Simulation summary

When As_Si near the interface of SiO2 with the polar (0001) and (000-1) faces of 4H-SiC (2.5 Å into the amorphous SiO2 from interface 2, the C face, (000-1), of 4H-SiC against SiO2, at a site bonded to 1 C + 3 O) is calculated with r2SCAN meta-GGA (remark: one site in one model; its depth differs with its charge; the same calculation in HSE06 missed its lab check), the effective Hubbard correlation energy U of the defect at charge 0 is 0.79 eV.